Computed values

Formula	Space group	Case	Functional	V/N [Å³ per atom]
ordered HgSe0.8Te0.2	R3m	biaxial ε∥ = +1.5%, (0001) plane	SOGGA11	34.5
Fe6Co2Pt3Ni	Amm2	-	EAM (force field)	11.9
Mg2SnS4	Fd-3m	-	GGA-PBEsol	21.0
NiWSe4	P2/c	under uniaxial strain of +1.5% in the [100] direction	r²SCAN	19.3